DFT results

## Ag2AlBS4 (I-4), -1.5% biaxial strain in the (001) plane
DFT (r2SCAN) results
out-of-plane strain normal to (001): 2.106 %

## GaAl2P2Sb (I-4m2), biaxial ε_∥ = +3%, (001) plane
DFT (r2SCAN) results
out-of-plane strain normal to (001): -2.838 %